Calculated properties

DFT-PBEsol gives Cu4CoPtNi2 in P4/mmm, #123 a density of states within about 0.2 eV of the Fermi level of 1.250 states/eV per atom, a spin polarisation near the Fermi level of -64.44 % and a largest spin moment on one atom of 1.634 μB. DFT-HSE06 gives a sheet of ZnWO4 a calculated band gap of 5.06 eV. DFT-PBE gives 2H-CuInO2 in P63/mmc (+3.6% biaxial strain in the (0001) plane) an energy relative to the unstrained cell of 18.54 meV/atom and a mean in-plane stress, positive in tension of 5.503 GPa. DFT-PBE gives CoNbAl6 in C2/m, #12 a density of states within about 0.2 eV of the Fermi level of 0.418 states/eV per atom. TPSS gives B5AlN6 in R3 a hole mass (harmonic mean over directions) of 0.757 m_e. DFT-PBE predicts that Sc7InN8 in C2/m (-1% biaxial strain in the (010) plane) has a longest distance from In to its first shell of neighbours of 2.322 Å and a strain normal to the (010) plane of 0.506 %. DFT-PBE predicts that yttrium orthoaluminate in R32, #155 has a calculated band gap of 4.12 eV. DFT (LDA) gives AgSe in F-43m, #216 a volume of 24.0 Å³ per atom. PBEsol+D4 gives sodium arsenide in P63/mmc, #194 (with the lattice vectors of Na3Sb) (remark: without LO-TO splitting) a top optical phonon of 172 cm⁻¹. DFT-PBE predicts that In2CO in R-3m, #166 has a density of states within about 0.2 eV of the Fermi level of 0.200 states/eV per atom and a mean Fermi velocity of 4.829 10⁵ m/s. DFT-PBEsol predicts that Ag2InSn in P3m1, #156 (+1.6% biaxial strain parallel to (0001), zero out-of-plane strain) has a mean in-plane stress, positive in tension of 2.236 GPa. DFT-r2SCAN gives GaAlN2 in Pmc21, #26 ([010] axis strained uniaxially by -3%) a mean electron mass of 0.26 electron masses. MACE-MPA-0 (machine-learned potential) gives CoAgCu in P3m1, #156 (remark: not the ground state; without LO-TO splitting) a top optical phonon of 207 cm⁻¹. DFT-PBEsol predicts that gamma-lithium metaborate (remark: without LO-TO splitting) has a top optical phonon of 956 cm⁻¹. DFT-PBEsol gives Ga2InBAs4 in Pm, #6 (+2.4% (001) biaxial strain) (remark: doubtful: the gap is so narrow that the bands may be crossed or inverted) a calculated smallest direct gap of 0.058 eV. DFT-PBEsol gives InAlO3 in R32, #155 ([0001] axis strained uniaxially by +1.5%) a calculated smallest direct gap of 2.757 eV.